- fluorinated α-Al2O3(0001) (15.3 bridging F/nm²) with adsorbed TiBr4, coverage 0.73 × 10¹⁴ cm⁻², molecular state: r²SCAN+rVV10 nearest nonbonded approach of adsorbate Br to surface F 3.39 angstrom, largest change in Br–Ti bond distance upon adsorption 0.002 angstrom